DFT results

Task: estimate the optB88-vdW//r2SCAN+rVV10 result for the reaction Mo(CO)6 → Mo(CO)5* + CO* at a full inhibitor layer of butylphosphonic acid (bound by BuPO3H2 → PC4H10O3* + ½ H2; 5.6 per nm²) on bare TiN(100) (1.78 nm² cell) (remark: not checked against measurements; a surface atom is drawn up, over an unknown barrier; from a constrained structure, not a true saddle; its electronic state is in doubt).
Answer: transition-state level, with the zero of energy at the separated reactants 8.45 eV, reaction barrier from the adsorbed state 8.87 eV and E_TS(inhibited) − E_TS(uninhibited), each at its best site 9.27 eV

Task: estimate the rev-vdW-DF2//r2SCAN+rVV10 result for the reaction MoCl5 → MoCl4* + Cl* at a full inhibitor layer of butanethiol (bound by BuSH + OH* → C4H9S* + H2O; 3.1 per nm²), less one molecule per cell, on OH-terminated amorphous Ta₂O₅ (4.7 OH nm⁻²) (lateral cell area: 1.27 nm²) (remark: not checked against measurements; in the adsorbed product the ligand only bridges to the surface; one patch of a glass that a learned potential made; other bonds change too; the inhibitors move aside, over an unknown barrier; the slab has a lower form).
Answer: reaction energy with the products still adsorbed, referenced to the separated reactants -1.15 eV

Q: What does transition-state theory on optB88-vdW//r2SCAN+rVV10 give for methoxo(methyl)bis(methylcyclopentadienyl)hafnium adsorbed on a-Si₃N₄ (F: 4.3 nm⁻², NH: 4.3 nm⁻²) (surface cell area 1.16 nm², p = 10 Pa) (remark: not checked against measurements; one patch of a glass that a learned potential made; the slab has a lower form)?
A: The log10 θ_mol,eq (fractional, non-reactive) at 250 °C is -4.4.

Task: estimate the optB88-vdW//r2SCAN+rVV10 result for the reaction AlEt3 → C6H14Al* + H* (by C-H scission; AlEt3 = triethylaluminium) at a full inhibitor layer of aniline (bound by aniline → C6H6N* + ½ H2; 5.4 per nm²) on bare Cu(111) (1.48 nm² cell) (remark: not checked against measurements; from a constrained structure, not a true saddle).
Answer: transition-state level, with the zero of energy at the separated reactants 3.70 eV, reaction barrier from the adsorbed state 4.41 eV and E_TS(inhibited) − E_TS(uninhibited), each at its best site 3.87 eV

Task: estimate the transition-state theory on r2SCAN+rVV10 result for RuO4 adsorbed on a full inhibitor layer of octylphosphonic acid (bound by OctPO3H2 → PC8H18O3* + ½ H2; 5.7 per nm²), less one molecule per cell, on clean (0001) surface of ruthenium (surface cell area 1.57 nm², p = 10 Pa) (remark: not checked against measurements; the adsorbed precursor is ionized, so this holds only at about one per cell; the reference layer relaxed to a lower form; with estimated vibrations).
Answer: log10 θ_mol,eq (fractional, non-reactive) at 250 °C 0.0

Q: What does transition-state theory on HSE06-D3(BJ)//r2SCAN+rVV10 give for the reaction O-H* + HfCpCl3 → O-Hf(C5H5)Cl2* + HCl (HfCpCl3 = trichloro(cyclopentadienyl)hafnium) at a full inhibitor layer of acetic acid (bound by AcOH + OH* → C2H3O2* + H2O; 6.7 per nm²), less one molecule per cell, on OH-terminated amorphous HfO₂ (6.7 OH nm⁻²) (surface cell area 1.19 nm², p = 10 Pa) (remark: not checked against measurements; a surface atom is drawn up, over an unknown barrier; from a constrained structure, not a true saddle; one patch of a glass that a learned potential made; with estimated vibrations)?
A: The log10 k_fwd (k_fwd in s⁻¹, adsorbed reactant) at 250 °C is -12.5.

Q: What does rev-vdW-DF2//r2SCAN+rVV10 give for a full inhibitor layer of butanethiol (bound by BuSH → C4H9S* + ½ H2) on NiAl (110), bare (grafting density 6.5 molecules/nm², 0.92 nm² simulation cell) (remark: r2SCAN+rVV10 missed its lab check on layers' densities and losses)?
A: The total reaction energy of the layer divided by its number of molecules is -1.16 eV.

Q: What does transition-state theory on rev-vdW-DF2//r2SCAN+rVV10 give for the reaction O-H* + Si(nPr)(OMe)3 → O-Si(nPr)(OMe)2* + MeOH (Si(nPr)(OMe)3 = trimethoxy(propyl)silane) on amorphous TiO2 with 4.1 OH per nm² (1.46 nm² cell, gas at 10 Pa) (remark: this method missed its lab check on sticking probabilities; one patch of a glass that a learned potential made; the saddle covers only part of the step; the saddle may be that of another motion)?
A: The log10 k_fwd (k_fwd in s⁻¹, adsorbed reactant) at 250 °C is 6.2 and the log10 of the reaction probability at 250 °C is -4.0.

Q: What does r2SCAN+rVV10 give for the reaction Mo(CO)6 → Mo(CO)5* + CO on α-cristobalite SiO2(101) with 4.9 NH2 per nm² (1.63 nm² cell) (remark: not checked against measurements; the slab has a lower form; the surface is metastable, as it has a lower form)?
A: The reaction energy with the products still adsorbed, referenced to the separated reactants is -0.08 eV, the overall energy change of reaction from isolated reactants to isolated products is 0.04 eV and the desorption energy E_des of the gas-phase product is 0.12 eV.

Q: What does transition-state theory on r2SCAN+rVV10 give for the reaction O-[C3H9Si]* + MoCl5 → O-MoCl4* + [C3H9Si]Cl at a full inhibitor layer of (dimethylamino)trimethylsilane (bound by SiMe3(NMe2) + H* → SiC3H9* + C2H7N; 2.7 per nm²), less one molecule per cell, on native oxide of molybdenum, modeled as amorphous MoO₃ with 4.1 OH per nm² (surface cell area 1.46 nm², p = 10 Pa) (remark: not checked against measurements; a product has no bond to the surface, and might desorb; a surface atom is drawn up, over an unknown barrier; its electronic state is in doubt; may be too low, as electrons probably enter the slab's coarsely sampled conduction band; one patch of a glass that a learned potential made; other bonds change too; with estimated vibrations)?
A: The log10 of the site-normalized net reaction rate in s⁻¹ at 250 °C, with competing channels neglected is -18.4, the log10 of the site-normalized net reaction rate in s⁻¹ at 400 °C, with competing channels neglected is -14.4 and the log10 of the site-normalized net reaction rate in s⁻¹ at 550 °C, with competing channels neglected is -11.8.

Task: estimate the rev-vdW-DF2//r2SCAN+rVV10 result for the reaction HfCl4 → HfCl3* + Cl* at a full inhibitor layer of aniline (bound by aniline + OH* → C6H6N* + H2O; 3.3 per nm²) on hydroxylated (0001) surface of hexagonal La₂O₃ with 10.0 OH groups per nm² (lateral cell area: 1.20 nm²) (remark: not checked against measurements; a surface atom is drawn up, over an unknown barrier; other bonds change too; the slab has a lower form; the surface has many forms, and lower ones may exist).
Answer: reaction energy with the products still adsorbed, referenced to the separated reactants -1.02 eV

Q: What does RPBE//r2SCAN+rVV10 give for the reaction C3H4F3S* → C3H4F3* + S* at a full inhibitor layer of CF3C2H4SH (bound by CF3C2H4SH → C3H4SF3* + ½ H2; 5.9 per nm²) on bare Mo(110) (1.54 nm² cell) (remark: r2SCAN+rVV10 missed its lab check on layers' densities and losses; the products may lie far above their lowest places)?
A: The reaction energy with products adsorbed is 0.38 eV.

Q: What does transition-state theory on r2SCAN+rVV10 give for the reaction MoOCl4 → MoOCl4 (which only trades Cl with the surface, and is left with no bond to it) on dimerized Si(100)-(2×1) surface saturated with one Cl atom per dimer atom (surface cell area 1.18 nm², p = 10 Pa) (remark: this method missed its lab check on sticking probabilities; the saddle covers only part of the step)?
A: The E_a(from adsorbed state, 250 °C) in the Arrhenius rate law is 1.01 eV, the log10(A / s⁻¹) for the reaction from the adsorbed state at 250 °C is 11.7, the log10 k_fwd (k_fwd in s⁻¹, adsorbed reactant) at 250 °C is 2.0 and the log10(r_fwd / s⁻¹) per site at 250 °C, reverse reaction neglected is -7.1.

Q: What does transition-state theory on rev-vdW-DF2//r2SCAN+rVV10 give for MoCl5 adsorbed on a full inhibitor layer of 1,2-ethanedithiol (bound by ethanedithiol + OH* → C2H5S2* + H2O; 2.7 per nm²) on OH-terminated amorphous Al₂O₃ (7.2 OH nm⁻²) (surface cell area 1.11 nm², p = 10 Pa) (remark: not checked against measurements; one patch of a glass that a learned potential made; the reference layer relaxed to a lower form; the slab has a lower form; with estimated vibrations)?
A: The log10 θ_mol,eq (fractional, non-reactive) at 400 °C is -5.6.

Q: What does transition-state theory on optB88-vdW//r2SCAN+rVV10 (no better than guessing on published processes) give for the initial uptake of tricarbonyl(trimethylenemethane)ruthenium with no inhibitor on bare Ru(0001) versus β-Si3N4(0001) with 6.0 Cl and 6.0 NH per nm² (p_precursor = 10 Pa) (remark: r2SCAN+rVV10 missed its lab check on sticking probabilities; first steps on ideal surfaces, not a film's selectivity; this approach missed its lab check on selectivity; uptake on Ru(0001) may be too high)?
A: The common logarithm of the uptake-rate ratio Ru(0001)/chlorinated Si₃N₄ at 150 °C is 19.1, the common logarithm of the uptake-rate ratio Ru(0001)/chlorinated Si₃N₄ at 250 °C is 16.1 and the common logarithm of the uptake-rate ratio Ru(0001)/chlorinated Si₃N₄ at 350 °C is 14.0.

Q: What does transition-state theory on optB88-vdW//r2SCAN+rVV10 give for the reaction MoO2Cl2 → MoOCl2* + O* at a full inhibitor layer of ethanol (bound by EtOH → C2H5O* + ½ H2; 6.7 per nm²), less one molecule per cell, on clean (110) surface of tungsten (surface cell area 1.48 nm², p = 10 Pa) (remark: not checked against measurements; from a constrained structure, not a true saddle; other bonds change too; the reference layer relaxed to a lower form; the top may be a constrained point on the way into the layer; the top of the way in, as none of the reaction's own was located; with estimated vibrations)?
A: The log10(k_−1/s⁻¹) for the reverse step at 400 °C is -5.8.